crystal  symmetry  case  functional  remark  result
AgHfInS$_{3}$  Cmcm  -  DFT (r2SCAN)  doubtful: it includes the strain energy of another functional's geometry  formation enthalpy -1.07 eV per atom
Ir5Co  P-62m  -  DFT (r2SCAN)  not the ground state  near-Fermi-level density of states (DOS, window half-width ≈ 0.2 eV) 1.066 states/eV per atom; spin polarization near the Fermi level 7.87 %; largest local spin magnetic moment μ$_{spin}$ 2.029 μB
Cd$_{2}$OS  Pnma  neutral native cadmium interstitial, 32-atom supercell, referenced to the pure elements  r²SCAN+D4  -  energy of formation 2.10 eV
WC-type NbN  P-6m2  Sn substituting for Nb, 1 in 18  DFT (PBEsol)  -  near-Fermi-level density of states (DOS, window half-width ≈ 0.4 eV) 0.251 states/eV per atom
hafnium germanate  C2/c  rhodium on the germanium site, on 1 of 4 sublattice sites  hybrid DFT (HSE06)  -  calculated energy separation between the highest filled and lowest empty states 2.009 eV; total magnetization of the cell 1 μB; largest local spin magnetic moment μ$_{spin}$ 0.693 μB
Co$_{8}$Ni$_{2}$Pt  C2/m  -  DFT (PBEsol)  -  near-Fermi-level density of states (DOS, window half-width ≈ 0.4 eV) 1.125 states/eV per atom; spin polarization near the Fermi level -60.19 %; largest local spin magnetic moment μ$_{spin}$ 1.710 μB
Si2GeSn  Ama2  neutral Si vacancy (next to 1 Ge and 3 Si), 32-atom cell  hybrid DFT (HSE06)  -  calculated energy separation between the highest filled and lowest empty states 0.000 eV
Br$_{4}$I$_{4}$La$_{3}$Sc  Cm  -  r²SCAN+D3(BJ)  -  calculated bandgap 0.00 eV